DFT-HSE06 gives LuSc3H4O4Se4 (Cm) a calculated VBM–CBM gap of 2.48 eV.